Crystal & Symmetry & Theory & Result \\
\hline
ScAt3 & Cmcm & r2SCAN+D3(BJ) & density 6.899 g/cm³; mean distance to the nearest neighbour 3.011 Å; lattice constant a 3.907 Å; lattice constant b 14.06 Å; lattice constant c 11.83 Å; mean distance from the Sc site to its 8 nearest neighbours 3.235 Å \\
BaSr3CaO5 & Cm & DFT-r2SCAN & density 4.983 g/cm³; mean distance to the nearest neighbour 2.476 Å; lattice constant a 11.52 Å; lattice constant b 5.191 Å; lattice constant c 8.169 Å; β of the conventional cell 134.8 ° \\
Pt2IrSi3 & P4/mmm & DFT-r2SCAN & density 13.23 g/cm³; mean distance to the nearest neighbour 2.611 Å; lattice constant a 3.079 Å; lattice constant c 8.826 Å; mean distance from the Pt site to its 8 nearest neighbours 2.646 Å \\
NbPtAg4 & F-43m & DFT-r2SCAN & density 11.62 g/cm³; mean distance to the nearest neighbour 2.779 Å; lattice constant a 7.438 Å; mean distance from the Ag site to its 6 nearest neighbours 2.630 Å \\
Ge$_3$P$_4$ & P6$_3$/m, hexagonal & DFT-r2SCAN & density 3.435 g/cm³; mean distance to the nearest neighbour 2.334 Å; lattice constant a 10.01 Å; lattice constant c 3.810 Å; mean distance from the P site to its 3 nearest neighbours 2.346 Å \\
Cd$_3$ZnIn$_2$ & P4/mmm, tetragonal & DFT-r2SCAN & density 7.987 g/cm³; mean distance to the nearest neighbour 3.022 Å; lattice constant a 3.149 Å; lattice constant c 13.26 Å; mean distance from the Cd site to its first shell of neighbours 3.174 Å \\
Hf$_2$TaN & Cmmm, orthorhombic & DFT-r2SCAN & density 14.16 g/cm³; mean distance to the nearest neighbour 2.197 Å; lattice constant a 4.732 Å; lattice constant b 8.904 Å; lattice constant c 3.072 Å; mean distance from the Ta site to its 2 nearest neighbours 2.366 Å \\
HgCdTe$_2$ & Cm, monoclinic & DFT-r2SCAN & density 6.669 g/cm³; mean distance to the nearest neighbour 2.840 Å; lattice constant a 15.40 Å; lattice constant b 4.648 Å; lattice constant c 8.031 Å; β of the conventional cell 100.1 ° \\
Ti2V2CN3 & Pm & DFT-r2SCAN & density 5.699 g/cm³; mean distance to the nearest neighbour 2.046 Å; lattice constant a 5.138 Å; lattice constant b 2.951 Å; lattice constant c 5.148 Å; β of the conventional cell 110.0 ° \\
LaMgAuAg & R3m, rhombohedral & DFT-r2SCAN & density 8.209 g/cm³; mean distance to the nearest neighbour 2.904 Å; lattice constant a 4.776 Å; lattice constant c 14.38 Å; mean distance from the La site to its 14 nearest neighbours 3.395 Å \\
Mg$_3$NbN$_3$ & Cmcm, orthorhombic & DFT-PBEsol & density 3.807 g/cm³; mean distance to the nearest neighbour 2.025 Å; lattice constant a 7.835 Å; lattice constant b 10.41 Å; lattice constant c 4.446 Å; mean distance from Nb to its 3 nearest neighbours 1.927 Å \\
InNbS$_4$ & P2/c, monoclinic & DFT-HSE06 & density 4.325 g/cm³; mean distance to the nearest neighbour 2.401 Å; lattice constant a 5.720 Å; lattice constant b 7.308 Å; lattice constant c 6.174 Å; β of the conventional cell 91.47 ° \\